First-principles data

## octachlorotrisilane (F-43c, no. 219)
HSE results
theoretical least direct gap: 5.90 eV
theoretical band gap with spin-orbit coupling: 5.89 eV

## Na3MnRh3O8 (R-3m)
HSE results
theoretical least direct gap: 2.47 eV

## Sr3Te2S (P-3m1)
r2SCAN+rVV10 results
theoretical least direct gap: 2.68 eV
theoretical band gap with spin-orbit coupling: 1.74 eV

## CsNaNiH6 (P312, no. 149)
HSE results
theoretical least direct gap: 5.10 eV
theoretical band gap with spin-orbit coupling: 4.71 eV